Task: estimate the r2SCAN+rVV10 result for Sb₄Te₂Se in No. 166.
Answer: volumetric mass density 6.27 g cm⁻³, decomposition energy (negative if stable) 8 meV/atom, cohesive energy 2.83 eV atom⁻¹ and N(EF) 0.01 per eV per atom

Q: What does r2SCAN give for CsTlWO₄ in No. 12?
A: The volumetric mass density is 5.78 g cm⁻³ and the cohesive energy is 5.22 eV atom⁻¹.